According to r2SCAN, AlY2LaO6 (Cmc21) has an average bond length from Y to its 7 closest atoms of 2.380 angstrom.